When Mn5Cu (Cmmm) is calculated with PBEsol+DMFT, the largest persistent d-electron local moment in the paramagnet is 1.117 Bohr magnetons, the max. instantaneous d moment is 2.337 Bohr magnetons and the quasiparticle mass enhancement is 2.413. We ran PBEsol+DMFT on Hf3TiCN3 (Pm-3m) and found that its largest persistent d-electron local moment in the paramagnet is 0.212 Bohr magnetons, its max. instantaneous d moment is 1.472 Bohr magnetons and its quasiparticle mass enhancement is 1.183.